1. V5Ru2Ir (space group I4/mmm): r2SCAN meta-GGA plasma frequency 4.48 eV, root-mean-square Fermi velocity 3.39 ×10⁵ m/s, product of electrical resistivity ρ and carrier mean free path λ 9.24 ×10⁻¹⁶ Ω m², lowest free-carrier plasma energy 4.05 eV, max. plasma freq. 4.68 eV, ρλ product along the best axis 8.34 ×10⁻¹⁶ Ω m²
2. CuPtTaO6 (space group P42nm): r2SCAN meta-GGA unsigned on-site spin magnetic moment (Cu, w/ SOC) 0.96 μB